First-principles data

A surface N atom (bonded to 2 H and Si, and to O of the adsorbate; level with the adsorbate-free surface's top heavy atom) beside adsorbed atomic O on β-Si3N4(0001) with 6.0 NH2 and 6.0 NH per nm² (coverage 0.67 per nm²) was studied in r²SCAN+rVV10 (remark: at best metastable, as a reacted form is lower), where its internuclear distance of the nitrogen-hydrogen bond equals 1.03 Å, its internuclear distance of the nitrogen-silicon bond equals 1.85 Å and its N–O bond length to the adsorbate equals 1.40 Å.